Simulation summary

ωB97M-V/SMD//B3LYP-D4 gives aqueous Ge(OH)3-OGeH3 (before any attack on the bond shown by the dash) a Wiberg bond order between the central Ge and the leaving O of 0.81, a partial charge on the central Ge from IAO population analysis of 1.78 e, a q<sub>IAO</sub>(leaving O) of -0.94 e, a HOMO level of -10.883 eV and an E<sub>LUMO</sub> (possibly a diffuse state) of 0.507 eV.
ωB97M-V/SMD//B3LYP-D4 predicts that the third transition state in the aqueous cleavage of the Ge-O bond of Ge(OH)F2-OGe(OH)3 (a cluster model of GeO2) by acid hydrolysis with H3O⁺ (3 further explicit waters, etchant at 1 mol/L, associative path; at this point: H transfer) has a Wiberg bond order between the central Ge and the leaving O of 0.50, a partial charge on the central Ge from IAO population analysis of 1.80 e and a q<sub>IAO</sub>(leaving O) of -0.84 e.
ωB97M-V/SMD//B3LYP-D4 gives the second transition state in the aqueous cleavage of the Ge-O bond of GeCl3-OGeH3 (a cluster model of GeO2) by H2O2 (keeping its O-O bond) (3 further explicit waters, etchant at 1 mol/L, associative path; at this point: H transfer) a Wiberg bond order between the central Ge and the leaving O of 0.75, a partial charge on the central Ge from IAO population analysis of 1.27 e and a q<sub>IAO</sub>(leaving O) of -0.89 e.
ωB97M-V/SMD//B3LYP-D4 predicts that the second transition state in the aqueous cleavage of the Ge-O bond of Ge(OH)3-OSiH3 (a cluster model of SiGe's oxide) by F⁻ (3 further explicit waters, etchant at 1 mol/L, associative path; at this point: Ge-O breaks) has a Wiberg bond order between the central Ge and the leaving O of 0.09, a partial charge on the central Ge from IAO population analysis of 1.80 e and a q<sub>IAO</sub>(leaving O) of -1.04 e.
ωB97M-V/SMD//B3LYP-D4 gives the first transition state of Ge-O bond breaking in the wet etching of GeO<sub>2</sub> by aqueous OH⁻ (cluster model Ge(OH)F<sub>2</sub>-OGe(OH)<sub>3</sub>) (3 further explicit waters, etchant at 1 mol/L, associative path; at this point: Ge-O forms) a Wiberg bond order between the central Ge and the leaving O of 0.72, a partial charge on the central Ge from IAO population analysis of 1.77 e, a q<sub>IAO</sub>(leaving O) of -0.94 e and a Wiberg bond index (WBI) for the incipient Ge–O bond of 0.23.
ωB97M-V/SMD//B3LYP-D4 predicts that TS3 for Ge–O bond cleavage in GeCl(OH)<sub>2</sub>-OGeH<sub>3</sub> (GeO<sub>2</sub> cluster model) by aqueous HF<sub>2</sub>⁻ (3 further explicit waters, etchant at 1 mol/L, associative path; at this point: Ge-O breaks) has a Wiberg bond order between the central Ge and the leaving O of 0.07, a partial charge on the central Ge from IAO population analysis of 1.66 e and a q<sub>IAO</sub>(leaving O) of -0.84 e.
ωB97M-V/SMD//B3LYP-D4 gives the third transition state in the aqueous cleavage of the Ge-O bond of GeCl3-OGeH3 (a cluster model of GeO2) by H2O2 (keeping its O-O bond) (3 further explicit waters, etchant at 1 mol/L, associative path; at this point: H transfer) a Wiberg bond order between the central Ge and the leaving O of 0.52, a partial charge on the central Ge from IAO population analysis of 1.27 e and a q<sub>IAO</sub>(leaving O) of -0.83 e.
ωB97M-V/SMD//B3LYP-D4 gives the third intermediate in the aqueous cleavage of the Ge-O bond of Ge(OH)3-OSiH3 (a cluster model of SiGe's oxide) by NH3 (3 further explicit waters, etchant at 1 mol/L, associative path; at this point: adduct) a Wiberg bond order between the central Ge and the leaving O of 0.28, a partial charge on the central Ge from IAO population analysis of 1.67 e, a q<sub>IAO</sub>(leaving O) of -0.84 e and a Wiberg index of the Ge–N bond just formed of 0.45.
ωB97M-V/SMD//B3LYP-D4 gives the intermediate in the aqueous cleavage of the Ge-O bond of Ge(OH)3-OSiH3 (a cluster model of SiGe's oxide) by H2PO4⁻ (3 further explicit waters, etchant at 1 mol/L, associative path; at this point: adduct) a Wiberg bond order between the central Ge and the leaving O of 0.56, a partial charge on the central Ge from IAO population analysis of 1.73 e and a q<sub>IAO</sub>(leaving O) of -0.99 e.
ωB97M-V/SMD//B3LYP-D4 gives the first transition state in the aqueous cleavage of the Ge-O bond of Ge(OH)2F-OSiH3 (a cluster model of SiGe's oxide) by HF (3 further explicit waters, etchant at 1 mol/L, associative path; at this point: Ge-F forms and H transfer) a Wiberg bond order between the central Ge and the leaving O of 0.76, a partial charge on the central Ge from IAO population analysis of 1.83 e, a q<sub>IAO</sub>(leaving O) of -0.97 e and a Wiberg bond index (WBI) for the incipient Ge–F bond of 0.11.
ωB97M-V/SMD//B3LYP-D4 gives the first intermediate in the aqueous cleavage of the Ge-O bond of GeCl(OH)2-OGeH3 (a cluster model of GeO2) by HF (3 further explicit waters, etchant at 1 mol/L, associative path; at this point: adduct) a Wiberg bond order between the central Ge and the leaving O of 0.71, a partial charge on the central Ge from IAO population analysis of 1.65 e, a q<sub>IAO</sub>(leaving O) of -0.90 e and a Wiberg index of the Ge–F bond just formed of 0.48.
ωB97M-V/SMD//B3LYP-D4 predicts that the first transition state in the aqueous cleavage of the Ge-O bond of Ge(OH)3-OH by H3PO4 (3 further explicit waters, etchant at 1 mol/L, associative path; at this point: Ge-O forms and H transfer) has a Wiberg bond order between the central Ge and the leaving O of 0.76, a partial charge on the central Ge from IAO population analysis of 1.74 e, a q<sub>IAO</sub>(leaving O) of -0.87 e and a Wiberg bond index (WBI) for the incipient Ge–O bond of 0.38.
ωB97M-V/SMD//B3LYP-D4 predicts that the first intermediate in the aqueous cleavage of the Ge-O bond of Ge(OH)3-OGe(OH)3 (a cluster model of GeO2) by NH2OH (by its O) (3 further explicit waters, etchant at 1 mol/L, associative path; at this point: adduct) has a Wiberg bond order between the central Ge and the leaving O of 0.68, a partial charge on the central Ge from IAO population analysis of 1.72 e and a q<sub>IAO</sub>(leaving O) of -0.95 e.
ωB97M-V/SMD//B3LYP-D4 predicts that the intermediate in the aqueous cleavage of the Ge-O bond of GeH2(SiH3)-OH (a cluster model of SiGe) by HF with H3O⁺ (3 further explicit waters, etchant at 1 mol/L, its parts already together, associative path; at this point: adduct) has a Wiberg bond order between the central Ge and the leaving O of 0.20, a partial charge on the central Ge from IAO population analysis of 0.68 e, a q<sub>IAO</sub>(leaving O) of -0.74 e and a Wiberg index of the Ge–F bond just formed of 0.46.
ωB97M-V/SMD//B3LYP-D4 predicts that the first intermediate in the aqueous cleavage of the Ge-O bond of Ge(OH)F2-OGe(OH)3 (a cluster model of GeO2) by F⁻ (3 further explicit waters, etchant at 1 mol/L, associative path; at this point: adduct) has a Wiberg bond order between the central Ge and the leaving O of 0.73, a partial charge on the central Ge from IAO population analysis of 1.85 e and a q<sub>IAO</sub>(leaving O) of -0.94 e.
ωB97M-V/SMD//B3LYP-D4 gives the intermediate in the aqueous cleavage of the Ge-O bond of Ge(OH)3-OSiH3 (a cluster model of SiGe's oxide) by HO2⁻ (keeping its O-O bond) (3 further explicit waters, etchant at 1 mol/L, associative path; at this point: adduct) a Wiberg bond order between the central Ge and the leaving O of 0.58, a partial charge on the central Ge from IAO population analysis of 1.71 e and a q<sub>IAO</sub>(leaving O) of -1.02 e.
ωB97M-V/SMD//B3LYP-D4 gives the first transition state in the aqueous cleavage of the Ge-O bond of Ge(OH)3-OGe(OH)3 (a cluster model of GeO2) by NH3 (3 further explicit waters, etchant at 1 mol/L, associative path; at this point: Ge-N forms) a Wiberg bond order between the central Ge and the leaving O of 0.74, a partial charge on the central Ge from IAO population analysis of 1.75 e, a q<sub>IAO</sub>(leaving O) of -0.94 e and a Wiberg bond index (WBI) for the incipient Ge–N bond of 0.12.
ωB97M-V/SMD//B3LYP-D4 gives the first intermediate in the aqueous cleavage of the Ge-O bond of Ge(OH)F2-OGe(OH)3 (a cluster model of GeO2) by OH⁻ (3 further explicit waters, etchant at 1 mol/L, associative path; at this point: adduct) a Wiberg bond order between the central Ge and the leaving O of 0.69, a partial charge on the central Ge from IAO population analysis of 1.76 e and a q<sub>IAO</sub>(leaving O) of -0.95 e.
ωB97M-V/SMD//B3LYP-D4 gives the second intermediate in the aqueous cleavage of the Ge-O bond of Ge(OH)3-OSiH3 (a cluster model of SiGe's oxide) by acid hydrolysis with H3O⁺ (3 further explicit waters, etchant at 1 mol/L, associative path; at this point: adduct) a Wiberg bond order between the central Ge and the leaving O of 0.41, a partial charge on the central Ge from IAO population analysis of 1.75 e and a q<sub>IAO</sub>(leaving O) of -0.83 e.
ωB97M-V/SMD//B3LYP-D4 predicts that the second intermediate in the aqueous cleavage of the Ge-O bond of Ge(OH)2F-OGe(OH)3 (a cluster model of GeO2) by H2O2 (keeping its O-O bond) (3 further explicit waters, etchant at 1 mol/L, associative path; at this point: adduct) has a Wiberg bond order between the central Ge and the leaving O of 0.43, a partial charge on the central Ge from IAO population analysis of 1.78 e and a q<sub>IAO</sub>(leaving O) of -0.79 e.
ωB97M-V/SMD//B3LYP-D4 predicts that the second transition state in the aqueous cleavage of the Ge-O bond of Ge(OH)2F-OSiH3 (a cluster model of SiGe's oxide) by OH⁻ (3 further explicit waters, etchant at 1 mol/L, associative path; at this point: Ge-O breaks) has a Wiberg bond order between the central Ge and the leaving O of 0.09, a partial charge on the central Ge from IAO population analysis of 1.80 e and a q<sub>IAO</sub>(leaving O) of -1.04 e.
ωB97M-V/SMD//B3LYP-D4 predicts that the first transition state in the aqueous cleavage of the Ge-O bond of Ge(OH)3-OSiH3 (a cluster model of SiGe's oxide) by H3PO4 (3 further explicit waters, etchant at 1 mol/L, associative path; at this point: Ge-O forms) has a Wiberg bond order between the central Ge and the leaving O of 0.73, a partial charge on the central Ge from IAO population analysis of 1.78 e, a q<sub>IAO</sub>(leaving O) of -0.98 e and a Wiberg bond index (WBI) for the incipient Ge–O bond of 0.10.
ωB97M-V/SMD//B3LYP-D4 gives the first transition state of Ge-O bond breaking in the wet etching of GeO<sub>2</sub> by aqueous HF<sub>2</sub>⁻ (cluster model GeCl(OH)<sub>2</sub>-OGeH<sub>3</sub>) (3 further explicit waters, etchant at 1 mol/L, associative path; at this point: Ge-F forms) a Wiberg bond order between the central Ge and the leaving O of 0.76, a partial charge on the central Ge from IAO population analysis of 1.60 e, a q<sub>IAO</sub>(leaving O) of -0.91 e and a Wiberg bond index (WBI) for the incipient Ge–F bond of 0.15.
ωB97M-V/SMD//B3LYP-D4 gives the first transition state in the aqueous cleavage of the Ge-O bond of GeH2(GeH3)-OH (a cluster model of germanium) by H2O2 (keeping its O-O bond) (3 further explicit waters, etchant at 1 mol/L, associative path; at this point: Ge-O forms and 2 H transfers) a Wiberg bond order between the central Ge and the leaving O of 0.50, a partial charge on the central Ge from IAO population analysis of 0.68 e, a q<sub>IAO</sub>(leaving O) of -0.90 e and a Wiberg bond index (WBI) for the incipient Ge–O bond of 0.34.